HgInPSe (space group No. 160) by r2SCAN+SOC -> valence spin splitting 5 meV, valence spin splitting coefficient α 0.14 eV Å, conduction spin splitting 2 meV, conduction spin splitting coefficient α 0.46 eV Å
C13H20Br2O5 (space group P1) by r2SCAN+SOC -> valence spin splitting 3 meV, conduction spin splitting 0.00 meV
Rb3AuSe2 (space group No. 167) by r2SCAN+SOC -> valence spin splitting 0.00 meV, valence spin splitting coefficient α 0.00 eV Å, conduction spin splitting 0.00 meV, conduction spin splitting coefficient α 0.00 eV Å
C12H7F4I2NO (space group No. 2) by r2SCAN+SOC -> valence spin splitting 0.00 meV, valence spin splitting coefficient α 0.00 eV Å, conduction spin splitting 0.00 meV, conduction spin splitting coefficient α 0.00 eV Å
Ca2AgO2(AsO4) (space group No. 36) by r2SCAN+SOC -> valence spin splitting 0.00 meV, conduction spin splitting 0.00 meV
CuPS4 (space group No. 15) by r2SCAN+SOC -> valence spin splitting 0.00 meV, valence spin splitting coefficient α 0.00 eV Å, conduction spin splitting 0.00 meV, conduction spin splitting coefficient α 0.00 eV Å
Sr2Cd(BO3)2 (space group No. 12) by r2SCAN+SOC -> valence spin splitting 0.00 meV, valence spin splitting coefficient α 0.00 eV Å, conduction spin splitting 0.00 meV, conduction spin splitting coefficient α 0.00 eV Å
K6Be4O(CO3)6 (space group No. 148) by r2SCAN+SOC -> valence spin splitting 0.00 meV, valence spin splitting coefficient α 0.00 eV Å, conduction spin splitting 0.00 meV, conduction spin splitting coefficient α 0.00 eV Å
Ba2SiAs2 (space group No. 14) by r2SCAN+SOC -> valence spin splitting 0.00 meV, valence spin splitting coefficient α 0.00 eV Å, conduction spin splitting 0.00 meV, conduction spin splitting coefficient α 0.00 eV Å
Rb3ScSb2Te6 (space group No. 12) by r2SCAN+SOC -> valence spin splitting 0.00 meV, valence spin splitting coefficient α 0.00 eV Å, conduction spin splitting 0.00 meV, conduction spin splitting coefficient α 0.00 eV Å
Sr4BiNTe (space group I4mm) by r2SCAN+SOC -> valence spin splitting 0.00 meV, conduction spin splitting 0.00 meV
BaZnOTe (space group No. 186) by r2SCAN+SOC -> valence spin splitting 0.00 meV, conduction spin splitting 10 meV, conduction spin splitting coefficient α 0.42 eV Å
HfTaN3 (space group Pnma) by r2SCAN+SOC -> valence spin splitting 0.00 meV, valence spin splitting coefficient α 0.00 eV Å, conduction spin splitting 0.00 meV, conduction spin splitting coefficient α 0.00 eV Å
Hf2ON2 (space group No. 1) by r2SCAN+SOC -> valence spin splitting 19 meV, conduction spin splitting 0.00 meV, conduction spin splitting coefficient α 0.08 eV Å
MgPdO3 (space group No. 161) by r2SCAN+SOC -> valence spin splitting 12 meV, valence spin splitting coefficient α 0.10 eV Å, conduction spin splitting 5 meV, conduction spin splitting coefficient α 0.14 eV Å
C26H28O4 (space group No. 2) by r2SCAN+SOC -> valence spin splitting 0.00 meV, valence spin splitting coefficient α 0.00 eV Å, conduction spin splitting 0.00 meV, conduction spin splitting coefficient α 0.00 eV Å
ZnN6O14 (space group Fdd2) by r2SCAN+SOC -> valence spin splitting 1 meV, conduction spin splitting 0.00 meV
GeO2 (space group No. 122) by r2SCAN+SOC -> valence spin splitting 0.00 meV, conduction spin splitting 0.00 meV
K2Ga2O(BO3)2 (space group No. 150) by r2SCAN+SOC -> valence spin splitting 8 meV, valence spin splitting coefficient α 0.10 eV Å, conduction spin splitting 0.00 meV
RbAg5S3 (space group No. 190) by r2SCAN+SOC -> valence spin splitting 0.00 meV, conduction spin splitting 0.00 meV
KBaOF (space group No. 160) by r2SCAN+SOC -> valence spin splitting 17 meV, valence spin splitting coefficient α 0.10 eV Å, conduction spin splitting 0.00 meV, conduction spin splitting coefficient α 0.06 eV Å
ZnBeSe2 (space group R3m) by r2SCAN+SOC -> valence spin splitting 0.00 meV, conduction spin splitting 0.00 meV, conduction spin splitting coefficient α 0.06 eV Å
NaCaBiBr6 (space group No. 163) by r2SCAN+SOC -> valence spin splitting 0.00 meV, valence spin splitting coefficient α 0.00 eV Å, conduction spin splitting 0.00 meV, conduction spin splitting coefficient α 0.00 eV Å
NaBaBi (space group No. 189) by r2SCAN+SOC -> valence spin splitting 0.00 meV, conduction spin splitting 0.00 meV